First-principles data

At the r2SCANh level, Mg8Hg8Si16BiAs31 (P1, triclinic) shows a formation energy of -0.23 eV/atom.

At the r2SCAN meta-GGA level, Ga3Ti9N6H (P-31m, trigonal) (without spin polarization) shows a formation energy of -1.43 eV/atom.

According to r2SCAN meta-GGA, TcBe16Sn15As32 (P-4, tetragonal) has a formation energy of -0.22 eV/atom.

According to r2SCAN meta-GGA, InHf6N4 (Cmcm, orthorhombic) has a formation energy of -1.37 eV/atom.